DFT results

Formula; System; Method; Remark; Result
interstitial Na in amorphous CaMgSi2O6; charge q = 0, average of all cells; DFT-r2SCAN; "a learned potential made the glass; charge or spin leaves the guest in some cells"; "q_Bader(Na) at the starting point of migration 0.88 e; total spin magnetic moment at the initial NEB endpoint 1 μB; minimum Na–neighbour separation at the beginning of the migration path 2.25 Å; lattice strain energy of the amorphous network before the migration jump 2.65 eV"
gaseous ZrOCl2; name: dichlorooxozirconium; ωB97X-D3(BJ); -; "harm. freq. (mode 1/6, ascending) 37 1/cm; harm. freq. (mode 2/6, ascending) 101 1/cm; harm. freq. (mode 3/6, ascending) 198 1/cm; harm. freq. (mode 4/6, ascending) 369 1/cm; harm. freq. (mode 5/6, ascending) 433 1/cm; harm. freq. (mode 6/6, ascending) 1010 1/cm"
a shorted capacitor of wurtzite Al0.75Y0.25N (0001) between N-ended TaN(111) electrodes; 8 cation planes thick, ordered alloy with zigzag chains of the rarer cation, rock-salt TaN strained to fit the film, abrupt single-domain model; r2SCAN+rVV10; not checked against measurements; "minimum principal strain of the electrode matched to the film (tensile positive) 3.7 %; first principal strain ε1 of the electrode lattice-matched to the film (tension positive) 7.8 %"
anatase TiO2; substitutional N impurity at the O site adjacent to a substitutional N impurity at the O site, lowest-energy configuration for each charge state; DFT-HSE06; "its two charges lie on unlike sites or axes; not checked against measurements"; "transition level ε(4+/2+) measured from the VBM 2.50 eV; pressure coefficient of the energy separation from the VBM up to the (+4/+2) level -20 meV/GPa; d[EC − ε(+4/+2)]/dP 18 meV/GPa"
electron-induced dipolar dissociation of gaseous SiF2(SH) into F⁻ and SiF(SH)⁺; -; PBE0-D3(BJ)//ωB97X-D3(BJ); not checked against measurements; thermochemical reaction threshold ΔE(0 K) 10.66 eV
one Fe atom on free-standing graphene with a Stone-Wales defect; at the transition state for passing through; r2SCAN+rVV10; -; "atom-to-midplane distance of the sheet 1.10 Å; Bader partial charge of iron 0.75 e; Fe magnetic moment (Hirshfeld) 0.00 μB; total magnetic moment 0 μB; nearest-neighbor Fe–C distance 1.71 Å; sheet distortion energy (E_dist) 7.13 eV"
O vacancy near the nitrided SiO2/4H-SiC interface (polar faces); 0.9 Å into the amorphous SiO2 film, measured from interface 1 (Si-polar (0001) surface of 4H-SiC in contact with nitrided SiO2), site with 2-fold coordination to Si; HISS; "one site in one model; the same calculation in HSE06 missed its lab check"; effective correlation energy U_eff at charge state +1 -0.46 eV
amorphous In-Zn oxide (In:Zn = 1:1); O atom (neighbours In at 2.02 Å (which has 4 O), In at 2.04 Å (5 O), In at 2.27 Å (6 O)), defect-free, quenched sample 2, 1 eV broadening, energy scale calibrated to ZnO's measured peak; LAK with a full core hole on r2SCAN geometries; "not checked against measurements; a learned potential made the glass"; "peak absorption cross section at the oxygen K edge (1st peak out of 4) 0.77 Mb; O K-edge absorption cross section at the 2nd of 4 peaks 0.60 Mb; O K-edge absorption cross section at the 3rd of 4 peaks 0.70 Mb; oxygen K-edge X-ray absorption cross section at peak 4 of 4 0.39 Mb"
SiO2 on Si(110); "O atom (bonded to 2 Si at 1.62 Å with an angle of 149°; 1.6 Å from the defect's centre; 1.8 Å into the amorphous SiO2 from the interface) at a Si dangling bond (backed by two O and one Si) (charge 0; spin moment 1 μB; 1.4 Å into the amorphous SiO2 from the interface) in a stack"; HSE06 ΔSCF; "atoms' shifts narrowly missed their lab check; one small model of the interface; the mean of any spin-split line"; O 1s BE shift vs. the same atom without the defect -0.09 eV
Sn (single atom) / free-standing 1L h-BN with tetravacancy (1 N + 3 adjacent atoms missing); -; RPBE on r2SCAN+rVV10 geometries; the same calculation in r2SCAN+rVV10 missed its lab check; "E_sheet + E_free atom − E_sheet+atom at the most stable site 4.92 eV; ΔE_min (ref. adatom on pristine sheet) -4.88 eV"
amorphous ZrSiO4; reaction Si-O + H2O → Si-OH + H-O of one molecule with one Si-O bond, lowest found in a search over such bonds; r2SCAN+rVV10; "this method missed its lab check on reaction energies; a learned potential made the glass; the search is unsure in glasses with a metal; the attacked bond doesn't fully break"; reaction energy relative to the gas-phase molecule and the pristine glass (negative = exothermic) -0.95 eV
one Au atom on free-standing pristine monolayer 1T-HfSe2; at its deepest site; r2SCAN+rVV10; -; "atom-to-midplane distance of the sheet 1.96 Å; Bader partial charge of gold -0.15 e; nearest-neighbor Au–Se distance 2.37 Å; nearest-neighbor Au–Hf distance 2.74 Å"